## As dangling bond (backed by two Ga and one Al) with added SH near the interface of Al2O3 on As-terminated GaAs(001), 1.0 Å into the GaAs from interface 2, the lower As-terminated (001) face of GaAs against Al2O3
HISS results
remark: one site in one model; the site was built around H, so may be tight; a lower structure may be missing; the passivant also bonds to other atoms; not checked against measurements
passivation reaction energy (negative if exothermic) exchanging atoms with orthorhombic S8 and H2 molecules (Fermi level at mid-gap of GaAs): 0.02 eV
passivation energy E<sub>pass</sub> (H<sub>2</sub>S in, 1/2 H<sub>2</sub> out, negative = exothermic) at midgap Fermi level of GaAs: 0.52 eV